DFT results

Ge1 O8 Si2 Sn1 in C2 / SevenNet-l3i5+D3(BJ) (machine-learned potential) (remark: doubtful: the cell and its end members may not have kept one structure) / ΔE_mix vs. F222 GeSiO4 and F222 SnSiO4 -1.479 meV per atom
TiSi3C4 in P3m1 / PET-OMAD-S+D3(BJ) (machine-learned potential) / mean atomic volume 10.8 Å³ per atom
Bi1 Cu4 P3 S4 in Pm / DFT (PBEsol) / density of states N(E) averaged over approximately EF ± 0.4 eV 0.147 states/eV per atom
2H-cadmium diiodide / LAK (remark: doubtful: it includes the strain energy of another functional's geometry) / E_form -0.92 eV/atom; vs observed: formation enthalpy = -48 kcal/mol (CdI2 type, 298 K)